DFT results

Compound	Space group	Case	Method	Remark	Unpaired electron number in the q = 0 state	Unpaired electron number in the q = -1 state
La₃CuSiSe₇	P6₃	substitutional nitrogen impurity at the selenium site, site 6c at 0.11 0.58 0.73	r2SCAN+rVV10 with HSE06 band edges	further charges may be stable	1	0.00